Calculated properties

B diffusion in bulk bcc Mo | RPBE (remark: the same calculation in r2SCAN missed its lab check) | ΔE_sub of B relative to the most stable B state there 0.39 eV | E(B_i) − E(most stable B state there) 0.00 eV
B diffusion along the Σ3(111)[1-10] symmetric tilt GB in bcc W | DFT-PBEsol (remark: the same calculation in r2SCAN missed its lab check) | ΔE_sub of B relative to the most stable B state there 1.38 eV | E(B_i) − E(most stable B state there) 0.00 eV